Computed values

Crystal & Symmetry & Case & Functional & Remark & Isotropic ¹⁷⁷Hf hyperfine coupling a [MHz] & Axial ¹⁷⁷Hf hyperfine coupling b (A∥ = a + 2b) [MHz] \\
\hline
monoclinic HfO2 & P21/c & Sc on Hf's site, charge +1, spin 1, about C1 symmetry, nucleus: Hf with 7 O at 2.04 to 2.24 Å, 2.16 Å from the atom with the most spin & PBEsol on HSE06 geometries & a lower, rearranged state exists; the isotropic part lacks core polarization & -6.88 & -0.20 \\